* alpha-quartz SiO2 in No. 154, O–P defect pair (O_i–P_Si), total magnetic moment 0 μB for q = +1 and 1 μB for q = 0, metastable configuration at q = 0: r2SCAN + one-dimensional multiphonon theory with HSE06 coupling (remark: one vibration describes it poorly; such values missed their lab check badly, and real capture can be far faster) direct multiphonon capture cross-section at 300 K (hole capture at charge 0) 1.2e-18 cm²
* Hf in No. 194, vacancy-mediated migration of Ag, on the Hf sublattice, in a pair with one Hf vacancy: r²SCAN magnetic moment of Ag (in the lowest state) 0.01 μB, relaxation volume (in the lowest state) -13.7 Å³, shortest Ag-Hf distance (in the lowest state) 3.06 Å
* gamma-InSe in R3m, interstitial Li: r2SCAN+rVV10 Bader charge of the Li atom (defect charge +1) 0.90 e
* MFM capacitor at 0 V (ferroelectric: Pca21 Hf0.5Zr0.5O2 (111), both electrodes: Ir (111)), 6 cation planes thick, ordered alloy, fcc Ir strained to fit the film, abrupt single-domain model, polarization counted from cubic fluorite, with 1/2 O added and 1/2 H added for each outermost cation at its top interface, polarized away from the top interface: RPBE on r2SCAN+rVV10 geometries (remark: the same calculation in HSE06 missed its lab check) electron barrier (interface that the polarization points away from) 2.32 eV, electron barrier (interface that the polarization points toward) 2.09 eV, hole barrier (interface that the polarization points away from) 1.82 eV, hole barrier (interface that the polarization points toward) 2.05 eV
* cleavage of the Sn-O bond in SnF3-OSi(OH)3 (a model cluster for Sn silicate) by aqueous HF, extra explicit waters: 3, etchant: 1 M, path: new group binds to the metal first: ωB97M-V/SMD//B3LYP-D4 (remark: this method missed its lab check; the metal has fewer neighbors than in many solids, so may react far more easily than its film; the metal may hold too few waters; ωB97M-V's barriers on metals are below measured ones; forms with a further bridge, which can be much lower, were left out) gas-phase electronic part of the Gibbs energy barrier at 25 °C -36.1 kJ/mol, continuum solvation part of the Gibbs energy barrier at 25 °C 76.6 kJ/mol, zero-point part of the Gibbs energy barrier at 25 °C 6.4 kJ/mol, thermal enthalpy part of the Gibbs energy barrier at 25 °C -2.2 kJ/mol, entropic (-TΔS) part of the Gibbs energy barrier at 25 °C 6.1 kJ/mol
* elementary step (CH3)3CNH2* → (CH3)3CNH* + H* on CH2CHCH2-covered Mo(110) with 2.7 preadsorbed CH2CHCH2 per nm², periodic surface cell of 1.12 square nanometres: r2SCAN+rVV10//rev-vdW-DF2 (remark: the same calculation in rev-vdW-DF2 missed its lab check on clean surfaces' barriers; the barrier may be too high, as the path starts above the reactants' lowest state) activation barrier from the adsorbed reactant 0.92 eV, energy of the transition state less that on the clean surface, both relative to the gas 0.73 eV
* Cu in No. 225, Br interstitial (Br_i), HBr/H2 atmosphere at 1 bar per gas, in the absence of compound formation: r²SCAN (remark: not checked against measurements; the small cell strains the interstitial, raising its energy) log10 of the solubility in Br atoms per host atom (100 °C) -86.0, log10 of the solubility in Br atoms per host atom (400 °C) -49.3, log10 of the solubility in Br atoms per host atom (800 °C) -32.2
* 4H-SiC in P63mc, As on Si's site next to vanadium (V, which isn't a vacancy) on Si's site, on the hexagonal site of Si and the quasi-cubic site of Si, net spin 0 μB at charge +2 and 1 μB at charge +1: r²SCAN (remark: the pair isn't bound at some charges; this method missed its lab check) transition level above valence band (+2/+1) 0.49 eV, transition level below conduction band (+2/+1) 2.12 eV
* glassy Si4O5N2, reaction Si-N + H2 → Si-H + H-N of one molecule with one Si-N bond, attack at Si bearing 2 O and 2 N, one 1.73 Å bond chosen as representative, leaving N attached to 3 Si with its other bonds 131° and 131° from it: r2SCAN+rVV10 (remark: this method missed its lab check on reaction energies; a learned potential made the glass; the attacked bond doesn't fully break) reaction energy (from the free gas and the empty glass, negative if favourable) 1.50 eV
* an O vacancy with added N near the interface of amorphous SiO2 on amorphous InGaZnO4, 5.6 Å into the amorphous SiO2 from interface 1: HISS (remark: one site in one model; shallow levels aren't counted; the passivant doesn't stay bonded at the defect; includes a wider rearrangement of the stack; a more oxidized form may be more stable; a charge that is stable in HSE06 wasn't tried in r2SCAN; its depth differs with its charge) stable charge with the Fermi level at the VBM of amorphous InGaZnO4 5 e, stable charge with the Fermi level at the CBM of amorphous InGaZnO4 -1 e
* nickel substituted on a Ti site at the CSL interface between C54-type TiSi2(001) and Si-terminated 3C-SiC(111), 0.59 nm² per solute atom, 3:7 coincidence of surface unit cells, 10.7° in-plane rotation, strain in SiC of 1.6% and 1%, a-axis shortest and c-axis longest: RPBE (remark: the same calculation in r2SCAN missed its lab check; an idealized interface, with no sites tried inside the SiC) Rice-Wang change in the work of separation per solute atom (negative if embrittling) (solute on the TiSi2 fracture surface) -0.40 eV
* rock salt MgO, F–B defect pair (FO–BMg), q = +2, point group Cs: PBEsol at r2SCAN's lattice mean distance from B to 3 O neighbours (for the defect's B) 1.411 Å, mean distance from F to 3 Mg neighbours (for the defect's F) 2.115 Å
* β-Si3N4(0001) with 6.0 NH2 and 6.0 NH per nm², band of the N-H stretch of weakly hydrogen-bonded NH bonded to two Si (3 modes per cell) at the reacting site before the step N-H* + HfCl4 → N-HfCl3* + HCl, 1.5 nm² cell: r2SCAN+rVV10 (remark: such values missed their lab check in r2SCAN+rVV10; rough for a hydrogen-bonded group) anharmonic wavenumber (Morse estimate) 3221 cm-1
* initially bare W(110), then modified (added O: 3.5 per nm²), recoil ejection of W from the surface, kick along the outward normal to the W atom, which has 10 W-W and 1 W-O bonds to the surface and lies 1.15 Å below the highest atom, 0.85 nm² cell at 0 K, one trajectory after a recoil of 12.17 eV: r2SCAN molecular dynamics rise of the W (at 15.54 fs) 0.54 Å, rise of the W (at 32.35 fs) 1.08 Å, rise of the W (at 47.31 fs) 1.51 Å, rise of the W (at 68.31 fs) 2.05 Å, rise of the W (at 89.31 fs) 2.51 Å, rise of the W (at 116.31 fs) 3.01 Å
* amorphous oxide with a metal composition of In:Ga:Zn = 4:1:1, In atom (bonded to 6 O at 2.10 to 2.41 Å), defect-free, melt-quenched sample 6: HSE06 on r2SCAN geometries (remark: such values missed their lab check, which had only other elements; a learned potential made the glass) quadrupole coupling C_Q of ¹¹⁵In 209 MHz
* diamond(111), with one H on each top C atom, etch step F2(g) → 2 F (near the surface, with no covalent bond to it), with none of the surface's bonds parted, where those two aren't free atoms, but lie 2.0 Å apart as the molecule's anion (the first reaction of F2 near the C-C back bond of (*C)3CH), 0.88 nm² cell: HSE06-D3(BJ)//r2SCAN+rVV10 (remark: not checked against measurements; a state is metallic, and so sensitive to the k-mesh; its electronic state is in doubt; the gas has taken charge in one state, which semilocal DFT tends to put too low) reaction energy (from the separated reactants to the product) -0.41 eV